DFT results

Ge5Si5C2 [Pm], Ga-for-Ge substitution (Ga_Ge) (site 2 of 5), substituted fraction x = 1/20 by GGA-PBEsol (remark: doubtful) → ΔE_sub 0.37 eV
MgCdSSe [P3m1], (11-20) surface, 12.5 Å film by HSE06@PBE → theoretical energy band gap 3.08 eV
WMoS2Te2 [Cm], 2D form, layer number N = 1 by PBE0@PBE → theoretical Eg (direct) 2.603 eV
MgVCrO4 [Imma], Pb-for-vanadium substitution (Pb_V), substituted fraction x = 1/4 by GGA-PBEsol → ΔE_sub 5.01 eV
Cd3S2Se [P3m1] by GGA-PBE → cell volume per atom 27.1 Å3/atom
Gd2ThFe9 [R3m] by GGA-PBEsol → theoretical energy band gap 0.00 eV
GeSb2Se4, neutral Ge vacancy (V_Ge) in a sheet, supercell of 28 atoms by rev-vdW-DF2 (remark: doubtful) → net spin magnetic moment per cell 0.218 μB, maximum site-projected spin moment 0.033 μB
NbAsBr [Cm] by MACE-MPA-0 (machine-learned potential) (remark: doubtful: it relaxed to a cell whose proportions differ from the given one's by over 8%) → Voigt–Reuss–Hill shear modulus 17.56 GPa, Hill-averaged Young's modulus 45.02 GPa, maximum zone-centre vibrational frequency of the computational cell 195.2 cm⁻¹